GGA-PBEsol gives BaMnSb<sub>2</sub> (I4/mmm) ((001) plane strained biaxially by +1%) a relative change in the (001) interplanar spacing of -0.968 %.
GGA-PBEsol gives Co<sub>5</sub>Ge<sub>2</sub>Si<sub>3</sub> (P4/mmm) ((001) plane strained biaxially by +1.5%) a relative change in the (001) interplanar spacing of -2.083 %.
PBE+D3(BJ) predicts that AgO<sub>4</sub>I (I-42m) ((001) plane strained biaxially by -1%) has a relative change in the (001) interplanar spacing of 1.307 %.
r2SCAN+rVV10 gives HfGeTi<sub>2</sub>O<sub>8</sub> (Pmm2) ((001) plane strained biaxially by -1%) a relative change in the (001) interplanar spacing of 1.690 %.
GGA-PBE predicts that HfZr2VN4 (P4mm) (-1% biaxial strain in the (001) plane) has a relative change in the (001) interplanar spacing of 0.455 %.
r²SCAN predicts that Ag<sub>3</sub>Cu<sub>2</sub>NiSn<sub>2</sub> (Pmm2) ((001) plane strained biaxially by -0.75%) has a relative change in the (001) interplanar spacing of 1.054 %.
GGA-PBE predicts that PdNi9Al2 (P4/mmm) (-2% biaxial strain in the (001) plane) has a relative change in the (001) interplanar spacing of 2.473 %.
GGA-PBEsol gives ScInSe<sub>3</sub> (I-4m2) ((001) plane strained biaxially by -3%) a relative change in the (001) interplanar spacing of 1.476 %.